DFT results

r2SCAN gives a neutral missing Pb atom (VPb) (site 2 of 2) in monoclinic Mg2Pb3S5 in C2/m (cell size N_atoms = 40) a mean radial shift ⟨Δr⟩ of the defect's first neighbours (negative if inward) of 0.031 Å and a largest displacement of a host atom of 0.125 Å. r²SCAN+SOC predicts that Hf substituting for Sc (next to 12 Al, 1 La and 3 Sc) in LaSc3Al8 in P3m1 (1 in 9) has a DOS within ~0.4 eV of E_F of 0.520 states/eV per atom. r2SCAN gives the trigonal AgIn2Sc3(10-10) surface in P-3m1 (4.3 Å slab) an average nearest-neighbor distance of 2.876 Å, a slab thickness between the outermost nuclei of 2.962 Å and a minimum interatomic distance of 2.700 Å. vdW-DF-C09 gives a neutral Cs interstitial (Cs_i) in tetragonal Bi2CsMg4Sb in P4/mmm (cell size N_atoms = 32) a calculated largest E_g near the Fermi energy of 0.270 eV and a calculated HOMO-LUMO gap of 0.000 eV. PBEsol predicts that a neutral missing Mo atom (VMo) in tetragonal MoTa6W in I4/mmm (32 atoms per supercell, pure elements as reference) has a defect formation energy of 3.2 eV. r²SCAN+D3(BJ) gives a sheet of AsNbO4 in P-1 (2 layers) an electron effective mass m* of 4.04 mₑ. v2-sregTM predicts that the tetragonal BaCa3Sr2(110) surface in P4/mmm (13.0 Å slab) (remark: doubtful) has a DOS within ~0.2 eV of E_F of 1.463 states/eV per atom. HSE06 predicts that tetragonal Ba2Rh in P4_2/mnm has a calculated VBM–CBM gap of 0.0 eV. HSE06 gives a slab cut parallel to the (010) plane of Ni2Pt (approximately 11 Å thick, with Co on the outermost Ni sites) a WF of 4.8 eV. optPBE-vdW predicts that the monoclinic Br4HgPb2(110) surface in C2/m (12.7 Å slab) has an ionization potential of 6.1 eV. MACE-MPA-0 (machine-learned potential) predicts that a neutral missing Li atom (VLi) (site 1 of 6) in monoclinic lithium orthotantalate in P2/c (48 atoms per supercell, pure elements as reference) has a defect formation energy of 3.1 eV. HSE06 predicts that the tetragonal CoCuNi4(101) surface in P4/mmm (7.2 Å slab) (remark: doubtful: the cells may be in different spin or electronic states, so their differences needn't come from the stated change) has a magnetic moment of 0.9 Bohr magnetons per atom.